Compound	Case	Theory	Result
layered hexagonal (held flat) AlN with Ca on 16.7% of the cation sites and Ti on 16.7% of the cation sites	clamped to the wurtzite phase's (0001) plane at -2% biaxial strain, one quasi-random Al32Ca8Ti8N48 cell	r2SCAN+rVV10	Bader charge of Al (average) 2.51 e; Bader charge of Ca (average) 1.36 e; Bader charge of Ti (average) 2.02 e; Bader charge of N (average) -2.23 e
m-phase ZrO2 (P21/c) containing aluminum at 3.12% and vanadium at 3.12% of all cations	stress-free, one quasi-random Zr30AlVO64 cell	r2SCAN+rVV10	Bader charge of Al (average) 2.60 e; Bader charge of Zr (average) 2.68 e; Bader charge of V (average) 2.36 e; Bader charge of O (average) -1.33 e